Computed values

r2SCAN gives interstitial H at the Σ9 (114)[1-10] symmetric tilt grain boundary in bcc Mo (one H atom per 0.21 nm² of boundary, pulled along its normal at 0 K with the lateral lattice held, 36-site bicrystal 4.5 Å across at its narrowest with boundaries 14 Å apart, strain counted from the clean bicrystal's length, tension positive) (remark: not fully relaxed) a normal stress σ at a strain of 14.25% of 18.9 GPa and a normal stress σ at a strain of 15% of 16.4 GPa.